Calculated properties

oxygen adatom on niobium (100); RPBE (remark: the same calculation in r2SCAN+rVV10 missed its lab check on barriers); activation energy for adatom hopping along the easiest direction 0.355 eV
a single Ag adatom on Cu(100) under 1.5% of biaxial compression; r²SCAN+rVV10 (remark: not checked against measurements); activation energy for adatom hopping along the easiest direction 0.406 eV